Formula	Symmetry	Case	Theory	Remark	Result
the reaction CHC* → CH* + C* on Co/Si-terminated CoSi2(110)	-	-	r2SCAN+rVV10//rev-vdW-DF2	not checked against measurements	ΔE$_{rxn}$ (species adsorbed separately) -0.05 eV
hydroxylated m-ZrO$_2$($\bar{1}$11), bridging OH coverage 4.5 nm⁻²	-	reaction MoCl5 → MoCl4* + Cl* at a full inhibitor layer of trimethoxy(propyl)silane (bound by Si(nPr)(OMe)3 + H* → SiC5H13O2* + CH4O; 2.3 per nm²), cell footprint 1.33 nm², gas pressure set to 10 Pa	transition-state theory on optB88-vdW//r2SCAN+rVV10	not checked against measurements; a higher saddle may lie on the way; from a constrained structure, not a true saddle; with estimated vibrations	Arrhenius parameter E$_a$ for the rate constant from the adsorbed state at 400 °C 2.84 eV; log k (base 10, k in s⁻¹) for the surface reaction from the adsorbed state at 400 °C -8.9; log10 of the reactive sticking coefficient at 400 °C -22.3
clean α-Al$_2$O$_3$(0001) slab	-	N atom (in C8H24N4Ta; bonded to 2 C and Ta; one of 2 alike) of reacted Ta(NMe2)5 (split into C8H24N4Ta (on Al and O) and C2H6N (on Al)), coverage = 0.73/nm2	r2SCAN ΔSCF on r2SCAN+rVV10 geometries	its lab check passed, but had no case like this; other products may be lower	N 1s binding energy (referenced to the vacuum level of the adsorbate-free surface, calibrated to one measured line) 403.85 eV
O in place of one Ru atom 0.3 Å below the Ru(10-11) surface	-	O relaxes off the site	RPBE on rescaled rev-vdW-DF2 geometries	the same calculation in rev-vdW-DF2 missed its lab check on pure metals; metastable, as the impurity lies lower away from the site	substitution energy of O for Ru (O referenced to gas-phase H$_2$O minus H$_2$, Ru to solid Ru) 1.06 eV; energy of the impurity at this site relative to the same kind of site 4.4 Å deep (negative means more stable here) -3.02 eV
gaseous SiMe3(CH2tBu)⁺	-	doublet, cation of: trimethyl(neopentyl)silane	ωB97X-D3(BJ)	-	Hirshfeld partial charge on silicon 0.49 e; Hirshfeld charge on each CH3 ligand 0.03 e; Hirshfeld charge on the neopentyl ligand 0.44 e; Hirshfeld atomic spin population of silicon 0.18; Hirshfeld spin on each CH₃ ligand 0.05; Hirshfeld spin population on the neopentyl ligand 0.70
amorphous In-Ga mixed oxide with a molar In-to-Ga ratio of 3:1	-	In atom (with a share of the trapped electrons; neighbours O at 2.10, 2.13, 2.21 and 2.21 Å; nearest metal In at 3.11 Å; 4.67 Å from the defect) at interstitial H (charge -1; as a hydroxyl; nearest metals In at 2.5 Å, In at 2.5 Å, In at 2.8 Å, In at 3.0 Å and In at 3.1 Å)	r2SCAN	a learned potential made the glass; it may ionize in a larger cell; metals trap two of the electrons, and in HSE06 such forms are almost never as stable as charge +1; includes a lasting rearrangement of the glass	sphere-projected s population difference for the same atom (defective minus defect-free) 0.06
bare molybdenum(110)	-	reaction Ru(tmm)(CO)3 → Ru(tmm)(CO)2* + CO* (Ru(tmm)(CO)3 = tricarbonyl(trimethylenemethane)ruthenium) at a full inhibitor layer of acetylacetone (enol) (bound by Hacac → C5H7O2* + ½ H2; 3.3 per nm²), supercell area of 1.54 nm²	r2SCAN+rVV10	an unconfirmed saddle	q$_{Bader}$ of the reacting Mo atom at the transition state 0.51 e; q$_{Bader}$ of the reacting Ru atom at the transition state 0.81 e; q$_{Bader}$ of the reacting C atom at the transition state 0.24 e
adsorbed CH$_3$O layer on Si-terminated h-MoSi$_2$(10$\bar{1}$1)	-	A = 1.07 nm²	optB88-vdW//rev-vdW-DF2	not checked against measurements	average formation energy ΔE$_{form}$ per adsorbed species at 0.9 adsorbates/nm², with gaseous CH$_4$, H$_2$O and H$_2$ as references -0.30 eV; average formation energy ΔE$_{form}$ per adsorbed species at 1.9 adsorbates/nm², with gaseous CH$_4$, H$_2$O and H$_2$ as references -0.25 eV; average formation energy ΔE$_{form}$ per adsorbed species at 2.8 adsorbates/nm², with gaseous CH$_4$, H$_2$O and H$_2$ as references -0.18 eV
amorphous SiO$_2$ surface bearing 4.1 OH groups per nm²	-	reaction O-H* + Hf(NMe2)4 → O-Hf(NMe2)3* + HNMe2 (Hf(NMe2)4 = tetrakis(dimethylamido)hafnium) at a full inhibitor layer of pivalic acid (bound by tBuCOOH + OH* → C5H9O2* + H2O; 2.8 per nm²), supercell area of 1.45 nm²	rev-vdW-DF2//r2SCAN+rVV10	not checked against measurements; an unconfirmed saddle; one patch of a glass that a learned potential made; the slab has a lower form	ΔE‡ relative to the separated reactants -0.05 eV; energy barrier with respect to the adsorbed state 0.66 eV
monoclinic HfO$_2$	-	substitutional Ru impurity at the Hf site, charge 0, spin 1, about C1 symmetry, nucleus: O with 3 Hf at 2.08 to 2.14 Å, 2.68 Å from the atom with the most spin	r2SCAN on HSE06 geometries	in a test radical the isotropic part was over 25% off the all-electron value	¹⁷O Fermi contact term -11.6 MHz; ¹⁷O anisotropic HFCC A$_{aniso}$ (A∥ = A$_{iso}$ + 2A_aniso) -4.19 MHz
amorphous InGaZnO4	-	O atom (bonded to 2 Ga and 1 Zn; 3.77 Å from the defect) at interstitial H (charge +1; as a hydroxyl; nearest metals In at 2.6 Å, In at 2.7 Å, Ga at 3.0 Å, Ga at 3.0 Å and Zn at 3.4 Å)	r2SCAN	not checked against measurements; a learned potential made the glass; without the cell's charged background, about 0.2 eV higher per unit of positive charge; with the core hole its sign may differ	ΔE$_B$(O 1s, initial state) with respect to the pristine-film O average 0.20 eV; defect-induced initial-state shift in the O 1s binding energy of the same atom -0.10 eV
initially bare W(110), after adsorbing 7.1 H per nm²	-	reaction 1/2 H2(g) → H(surface), 0.85 nm² cell	RPBE//r2SCAN+rVV10	r2SCAN+rVV10 missed its lab check	average reaction energy from zero to this coverage -0.60 eV; average ΔE of reaction over the coverage range from 4.7 per nm² to the present coverage -0.59 eV
Ir(111) with a quarter monolayer of O adsorbed at fcc hollows in a (2×2) pattern	-	C atom (bonded to 3 H and N; C-N 1.45 Å; one of 4 alike) of intact adsorbed ZrCp(NMe2)3, coverage = 0.98/nm2	r2SCAN ΔSCF on r2SCAN+rVV10 geometries	not checked against measurements; the hole is probably overscreened in this small cell; a charge-transfer final state, so the main line may lie higher	ΔBE(C 1s) vs. C bonded to 3 H and N in CpZr(NMe2)3(g), after adding the work function Φ of the adsorbate-free surface 0.34 eV; final-state (screening) part of the C 1s shift (relative to C bonded to 3 H and N in gaseous ZrCp(NMe2)3, after adding the adsorbate-free surface's work function) -1.27 eV
the gas-phase dissociative ionization e⁻ + SnH3(NHMe) → SnH3 + NHMe⁺ (rearranged) + 2 e⁻	-	-	r2SCAN-D4//ωB97X-D3(BJ)	not checked against measurements	thermodynamic energy threshold E$_{thr}$ at 0 K 8.73 eV
reaction Ga(C$_2$H$_5$)$_3$(g) + Si$_2$H$_6$(g) → Ga(C$_2$H$_5$)$_2$(SiH$_3$)(g) + SiH$_3$CH$_2$CH$_3$(g)	-	-	transition-state theory with Eckart tunneling on PBE0-D3(BJ)//ωB97X-D3(BJ)	not checked against measurements	decadic logarithm of the reaction rate constant in cm³ per molecule per second at 100 °C in the high-pressure limit -31.7; decadic logarithm of the reaction rate constant in cm³ per molecule per second at 200 °C in the high-pressure limit -28.2; decadic logarithm of the reaction rate constant in cm³ per molecule per second at 300 °C in the high-pressure limit -25.9; decadic logarithm of the reaction rate constant in cm³ per molecule per second at 400 °C in the high-pressure limit -24.3
the aqueous cleavage of the Zn-O bond of Zn(OH)(H2O)2-OSn(OH)3 (a cluster model of an oxide of In, Ga, Zn or Sn, such as IGZO or ITO) by oxalic acid	-	3 further explicit waters, etchant at 1 mol/L, a path on which the metal first binds the new group	PBE0-D3(BJ)/SMD//B3LYP-D4	this method missed its lab check; includes the metal's uptake of water; the metal may hold too few waters; forms with a further bridge, which can be much lower, were left out	complexation free energy at 25 °C (reactant complex minus separated reactants) -119.2 kJ mol⁻¹; ΔG‡(TS1) vs. separated reactants (Zn–O formation, 25 °C) -103.5 kJ mol⁻¹; free-energy difference at 25 °C (first intermediate, with the bond intact and a non-water entering group attached to the metal, minus separated reactants) -133.2 kJ mol⁻¹; Gibbs free energy of the second intermediate (bond intact, new non-water ligand on the metal) relative to the separated reactants at 25 °C -130.0 kJ mol⁻¹; G(TS3, Zn-O breaking) − ΣG(isolated reactants) at 25 °C -109.5 kJ mol⁻¹; ΔG$_{PC}$ relative to isolated reactants (T = 25 °C) -119.7 kJ mol⁻¹
aqueous Ga-P scission with HF as the etching species (Ga(OH)$_2$(H$_2$O)-PH$_2$ cluster for GaP)	-	6 extra explicit H2O, [etchant] = 1 M, incoming ligand coordinates to the metal first	ωB97M-V/C-PCM//B3LYP-D4	this method missed its lab check; the change with temperature is unreliable; the metal has fewer neighbors than in many solids, so may react far more easily than its film; the metal may hold too few waters; ωB97M-V's barriers on metals are below measured ones	log10 of the reaction rate per bond in 1/s from the Eyring equation at 80 °C with 1 M etchant 1.4
polar orthorhombic (Pca21) HfO$_2$ with Pb on 6.25% of the cation sites and compensating vacancies on 3.12% of the O sites	-	0 GPa, Hf$_{30}$Pb$_2$O$_{62}$ quasirandom supercell, single configuration	LDA	not checked against measurements	K$_{VRH}$ 203 GPa; polycrystalline shear modulus in the Hill approximation 106 GPa
Y$_3$Pd$_2$	R$\bar{3}$, #148	at the r2SCAN equilibrium geometry	HSE06	a lower, magnetic state may exist	Sharvin conductance per unit area through the (0001) plane 0.298 ×10¹⁵ S/m²; Sharvin conductance per unit area through the (10$\bar{1}$0) plane 0.243 ×10¹⁵ S/m²; Sharvin conductance per unit area through the (11$\bar{2}$0) plane 0.242 ×10¹⁵ S/m²; Sharvin conductance per unit area through the (10$\bar{1}$1) plane 0.252 ×10¹⁵ S/m²
isolated neutral Ar–La diatomic system	-	energetically lowest electronic state obtained	scalar-relativistic r2SCAN	-	E(HOMO) at a distance of 0.25 Å -4.95 eV; E(HOMO) at a distance of 0.3 Å -4.46 eV; E(HOMO) at a distance of 0.35 Å -4.05 eV; E(HOMO) at a distance of 0.4 Å -3.96 eV; E(HOMO) at a distance of 0.45 Å -1.44 eV; E(HOMO) at a distance of 0.5 Å -3.01 eV
initially bare anatase TiO2(101), after adsorbing 0.9 HCl per nm²	-	1.16 nm² cell	r2SCAN+rVV10	-	⟨q$_{Bader}$⟩, added H, CN_O = 1 0.63 e; average H-O distance for added H with 1 bonded O neighbors 0.974 Å
Cu2Al3	P-3m1	off-center Cl on the Al site, Al sublattice, 2d sites	RPBE + defect scattering theory	not checked against measurements	direction-averaged residual resistivity per atomic percent in the dilute limit 25.5 μΩ cm per at.%
Lu$_3$Ge$_4$	Cmcm, #63	r²SCAN geometry, a < b < c setting	LAK + Boltzmann transport with a constant relaxation time	the same calculation in r2SCAN missed its lab check on Hall coefficients for a constant mean free path	ordinary low-field Hall coefficient R$_H$ for B ∥ a at 295 K (negative for electrons) 5.27 ×10⁻¹⁰ m³/C; low-field Hall coefficient R$_0$ for H ∥ b at T = 295 K 10.3 ×10⁻¹⁰ m³/C; weak-field ordinary Hall constant at 295 K for a c-axis field (positive if hole-like) 8.52 ×10⁻¹⁰ m³/C; direction-averaged ordinary low-field Hall coefficient R$_H$ at 295 K (negative for electrons) 8.02 ×10⁻¹⁰ m³/C
gaseous Te(NEt2)2	-	-	PBE0-D3(BJ)	-	magnitude of the dipole moment 1.24 D; orbital energy of the HOMO -5.82 eV; theoretical ε$_{LUMO}$ − ε$_{HOMO}$ 5.32 eV; ZPE 728.3 kJ mol⁻¹; standard absolute molar entropy, 298 K 523 J/(mol K); harmonic wavenumber of the strongest infrared band 3128 cm⁻¹